Simulation summary

rVV10 run on At2Br (space group C2), atomically thin sheet, 4 ML finished: IP = 6.0 eV
r2SCAN run on CaY2Te3 (calcium yttrium telluride) (space group P-3m1), (11-20) surface plane, 4.4 Å slab finished: IP = 2.9 eV